DFT results

| Formula | Symmetry | Method | Formation energy from the elements [eV atom⁻¹] |
|---|---|---|---|
| RuCoNi2Si8 | P2/m | PET-OMat-S (machine-learned potential) | -0.37 |